According to r2SCAN, SmRh2B2C (I4/mmm) has a cell volume per atom of 12 Å³/atom.
According to PBE, Hf₂Be₂I (P-6m2, hexagonal) has a cell volume per atom of 18 Å³/atom.
At the r2SCAN level, TiW₂B₄ (P4₂/mmc, tetragonal) shows a cell volume per atom of 10 Å³/atom.
At the r2SCAN level, KBa₂VO₅ (Cc, monoclinic) shows a cell volume per atom of 17 Å³/atom.